Computed values

Task: estimate the r2SCAN result for Mg$_3$O$_5$V$_2$ in C2/m (bands: r2scan).
Answer: width W of the frontier d bands 2.72 eV, strongest hopping in the frontier d bands 0.524 eV and spread of the frontier d orbitals' levels 0.03 eV